DFT results

Within BEEF-vdW, ordered Cd₀.₄Zn₀.₆S₀.₄Se₀.₆ (Imm2) is found to have a mean electron mass of 0.11 electron masses.

Within WC, HgZn2SSe2 (Cm) is found to have a mean electron mass of 0.06 electron masses.

Ba4Cd4P4BrCl3 (R3m) was studied in rev-vdW-DF2, where its mean electron mass equals 0.17 electron masses.

A 2D sheet of ordered SnMoS₂.₅Se₁.₅ (Cm) (1 layer) was studied in rVV10, where its mean electron mass equals 1.13 electron masses.

Within HISS+SOC, a 2D sheet of CuSe₂Cl (P2₁/c) (1 layer) is found to have a mean electron mass of 1.18 electron masses.

Within r2SCAN, Cd₂ZnHg₃S₅Te (P1) is found to have a mean electron mass of 0.08 electron masses.

Al₂Se₂S (P1) was studied in PBEsol (remark: doubtful: it relaxed to a cell whose proportions differ from the given one's by over 8%), where its mean electron mass equals 0.37 electron masses.

AlB₃N₂P₂ (Cm) was studied in LDA, where its mean electron mass equals 0.79 electron masses.

CaZnS2 (Pmmn) was studied in PBEsol, where its mean electron mass equals 0.48 electron masses.

ZnSbTe₂Cl (C2/m) was studied in r2SCAN (remark: doubtful), where its mean electron mass equals 0.26 electron masses.

carborundum (SiC) (R3m) was studied in rVV10, where its mean electron mass equals 0.35 electron masses. In the lab, SiC (α, P63mc) shows an electron mass of 0.6 m_e (averaged effective mass).

Within PBEsol, MnGe₄Se₅ (I4) (remark: doubtful: the gap is so narrow that the bands may be inverted) is found to have a mean electron mass of 0.13 electron masses.

LaAlNb₂O₈ (P2) was studied in PBEsol (remark: doubtful), where its mean electron mass equals 4.70 electron masses.

Within r2SCAN+D4+SOC, CsAcTe2 (R-3m) is found to have a mean electron mass of 0.49 electron masses.

Within PBEsol, Cs₂AgAuBr₂Cl₄ (Fmmm) is found to have a mean electron mass of 0.23 electron masses.

LaH₂Cl (R3̄m) was studied in TASK, where its mean electron mass equals 2.60 electron masses.

K5AuCl4 (C2/m) was studied in r2SCAN+D3(BJ)+SOC, where its mean electron mass equals 0.94 electron masses.

ordered Ta₀.₇₅Nb₀.₂₅NO (Cm) was studied in r2SCAN (remark: doubtful), where its mean electron mass equals 1.47 electron masses.

A 2D sheet of BiSbSeTe₂ (Cm) (1 layer) was studied in HSE06+D3(BJ), where its mean electron mass equals 0.11 electron masses.

IrBiP (P2₁/c) was studied in HSE06, where its mean electron mass equals 0.29 electron masses.

BaPbHf₂O₆ (Fm3̄m) was studied in PBEsol, where its mean electron mass equals 0.36 electron masses.

Bi2IBr5 (P1) was studied in HSE06+D3(BJ), where its mean electron mass equals 0.61 electron masses.

Sr₃SiO (Pnma) was studied in PBEsol (remark: doubtful: the gap is so narrow that the bands may be inverted), where its mean electron mass equals 0.12 electron masses.

Ba2Zn2O2SeTe (P3m1) was studied in PBEsol, where its mean electron mass equals 0.21 electron masses.

9R-barium metagermanate was studied in LDA, where its mean electron mass equals 0.33 electron masses.

Within SCAN+rVV10, MgCd2ZnTe2S2 (Cmm2) is found to have a mean electron mass of 0.15 electron masses.

A 2D sheet of V₂MnBr₆ (C2/m) (2 layers) was studied in r2SCAN+rVV10 (remark: not the ground state), where its mean electron mass equals 1.26 electron masses.

SrAg₂Te₂ (I4/mmm) was studied in HSE06, where its mean electron mass equals 0.23 electron masses.

Within PBEsol, BeZnTe₂ (Pmn2₁) is found to have a mean electron mass of 0.37 electron masses.

Within r2SCAN, Na₂CdTiO₄ (I4̄) is found to have a mean electron mass of 0.65 electron masses.

Within PBEsol, Ag4Al3GaSe8 (P1) is found to have a mean electron mass of 0.11 electron masses.

Ca2BiSbO7 (Imma) was studied in r2SCAN, where its mean electron mass equals 0.33 electron masses.